{"compound": "SiH3SiH2SiH2 adsorbed on Si-terminated PtSi(011) (axes b < a < c) precovered with 5.1 F per nm²", "system": "1.58 nm² cell", "method": "optB88-vdW//rev-vdW-DF2", "remark": "the same calculation in rev-vdW-DF2 missed its lab check on clean surfaces", "ΔE_form (ref. SiH₄(g) and H₂(g)) [eV]": -0.43, "E_ads − E_ads(clean surface), positive if weaker [eV]": 0.65}
{"compound": "(101)-oriented alpha-cristobalite SiO₂ with 4.9 Q3 Si-OH surface sites per nm²", "system": "band of the wag of CH2 bonded to C and N (mixed with the umbrella of CH3 bonded to C; the lower in wavenumber of 2 such; one mode per cell) at the reacting site after the step O-H* + SiMe3(NEt2) → O-SiMe2(NEt2)* + CH4, cell area 1.6 nm²", "method": "DFT (PBEsol)", "remark": "not checked against measurements; the product may have lower forms", "absolute IR intensity A per cell (E-field perpendicular to the surface) [km/mol]": 36}